1. rock-salt LuS: r2SCAN single-crystal elastic constant C44 25.77 GPa, Poisson's ratio (Voigt–Reuss–Hill average) 0.301, longitudinal acoustic velocity (polycrystalline average) 4.512 km/s, S-wave velocity of the polycrystalline material 2.409 km/s, Debye temperature from elastic wave velocities 299.0 K
2. YGa2N3 [No. 8], at 2.5 GPa: PBEsol maximum first-shell bond length around gallium 2.067 Å, volume change -1.700 %
3. Sr3CuFe2O6 [P4/mmm]: PBEsol V/N 13 A^3/atom
4. SnSi2Ge3 [No. 156]: LDA (remark: doubtful) single-crystal elastic constant C44 42.23 GPa, Poisson's ratio (Voigt–Reuss–Hill average) 0.232, calculated Vickers hardness (empirical relation) 7.108 GPa, longitudinal acoustic velocity (polycrystalline average) 5.342 km/s, S-wave velocity of the polycrystalline material 3.154 km/s, Debye temperature from elastic wave velocities 366.0 K
5. TiMo2ReSe8 [No. 187]: rev-vdW-DF2 (remark: doubtful) N(E) within ~0.4 eV of E_F 0.341 states/eV per atom
6. Ba2CoNiTe4 [No. 99]: PBE enthalpy of formation -0.9 eV per atom
7. AlB2-type VB2 [P6/mmm]: r2SCAN (remark: without LO-TO splitting) highest Γ-point phonon frequency 927 cm-1
8. Sr2ZrSnO6 [No. 87]: PBE V/N 14 A^3/atom
9. Sc3In2AlN6 [P3m1], +0.75% biaxial strain in the (0001) plane: CHGNet 0.3.0+D3(BJ) (machine-learned potential) strain energy 1.184 meV per atom, half-trace of the in-plane stress tensor (compression negative) 2.234 GPa
10. delta-AuSn: r2SCAN (remark: without LO-TO splitting) highest Γ-point phonon frequency 156 cm-1
11. MnFe2Pt [Pmm2], -3% uniaxial strain along [010]: revTPSS magnetic moment per atom 2.3 μ_B/atom
12. Rh6PbGe [P-6m2], +2.4% biaxial strain in the (0001) plane, other dimensions held: PBEsol computed energy band gap 0.0 eV
13. gamma-Mg2GeO4: WC computed energy band gap 3.2 eV; vs measured: Mg2GeO4 (spinel, Fd-3m): optical gap 5.1 eV (film, spectroscopic ellipsometry)
14. InGa4BN6 [No. 156]: PBEsol V/N 11 A^3/atom
15. ZrNbF6 [No. 225], -0.5% biaxial strain in the (111) plane: PW91 N(E) within ~0.2 eV of E_F 1.062 states/eV per atom, strain energy 0.029 meV per atom, half-trace of the in-plane stress tensor (compression negative) -0.096 GPa
16. RuFe3Si4 [No. 146]: PBE enthalpy of formation -0.5 eV per atom